First-principles data

Crystal & System & Functional & Remark & A_iso(33S) of the atom with the highest spin population, q = +3 [MHz] \\
\hline
S on O's site near the interface of amorphous HfO2 on monolayer MoS2 & 0.9 Å into the amorphous HfO2 from interface 2, at a site bonded to 3 Hf & HSE06+D3(BJ) & one site in one model; this method missed its lab check & 45.7 \\